{"compound": "CaB2O4", "space_group": "Pbcn", "system": "(101) surface, ending in half a plane of O over BO, O, BO, 2 Ca, BO, O, BO and 2 O, from the bulk band edges", "method": "HSE06", "VBM depth below vacuum [eV]": 8.18}
{"compound": "(021)-oriented BaRh2Si9 surface", "space_group": "C2/c, #15", "system": "Si termination above BaRh, from the bulk band edges", "method": "r2SCAN", "CBM depth below vacuum [eV]": 3.83}